DFT results

| Formula | Symmetry | System | Theory | Remark | Energy of formation [eV] |
|---|---|---|---|---|---|
| PbCd5S3Se3 | Cm | neutral Li interstitial, 36-atom cell, from the pure elements | DFT (r2SCAN) | doubtful | -0.50 |